Simulation summary

Ga4P3As [P-4m2], -2.4% biaxial strain in the (001) plane / r2SCAN+D3(BJ) / calculated min. direct gap 1.921 eV
Ti2PdCoSi4 [Pm] / PBEsol / cell volume per atom 14 A^3/atom
Cs3HBr2 [P-6m2] / PET-MAD-S 1.6 (machine-learned potential) / elastic tensor component C44 4.05 GPa / Poisson's ratio (Voigt–Reuss–Hill average) 0.328 / polycrystalline longitudinal sound velocity 2.135 km/s / aggregate shear-wave velocity VS 1.081 km/s / Debye characteristic temperature from elastic data 102.6 K
silver bismuth selenide [P4/mmm] / PW91 / enthalpy of formation -0.2 eV per atom; vs lab value: AgBiSe2 (P-3m1): formation enthalpy -94.1 kJ/mol (298 K, EMF)